Calculated properties

α-GaN, Be_Ga defect, charge 0, spin 1/2, about C3v symmetry, nucleus: Ga with 4 N at 1.95 Å, 2.98 Å from the atom with the most spin by HSE06 (remark: the isotropic part lacks core polarization) → gallium-69 contact hyperfine constant -5.34 MHz, Ga-69 dipolar hyperfine constant A_dip (A∥ = A_iso + 2A_dip) 0.33 MHz